First-principles data

With PBEsol, we obtain for PtCo5Al6 (space group Cmmm) a bulk modulus of 192 GPa.
With MACE-MPA-0 (machine-learned potential), we obtain for Cu2TiS2Te (space group Imm2) a bulk modulus of 54 GPa.
Calculations on Al2MnSi (space group P63/mmc, hexagonal) with MACE-MPA-0 (machine-learned potential) yield a bulk modulus of 140 GPa.
Calculations on Fe2CoNi (space group P4/mmm) with SevenNet-0 (machine-learned potential) yield a bulk modulus of 177 GPa.
With PBEsol, we obtain for Mo9TiZr2 (space group Immm, orthorhombic) a bulk modulus of 221 GPa.
With PET-OMat-S (machine-learned potential), we obtain for VIr4Co3 (space group I4/mmm) a bulk modulus of 237 GPa.
Calculations on ScCdPS (space group R3m, rhombohedral) with PET-OMAD-S (machine-learned potential) yield a bulk modulus of 64 GPa.
With r2SCAN+D3(BJ), we obtain for ZrTeSe4 (space group C2/m) a bulk modulus of 32 GPa.
Calculations on Nb2WMo6 (space group C2/m) with SevenNet-l3i5 (machine-learned potential) yield a bulk modulus of 250 GPa.
With r2SCAN, we obtain for Cu2SiTe3 (space group Imm2, orthorhombic) (at 2 GPa) a bulk modulus of 68 GPa.
Calculations on PbRbIBr2 (space group Cmc21, orthorhombic) with PET-OMat-S (machine-learned potential) yield a bulk modulus of 14 GPa.
Calculations on PtIrFe6Ti8 (space group I4/mmm, tetragonal) with PET-OMat-S (machine-learned potential) yield a bulk modulus of 183 GPa.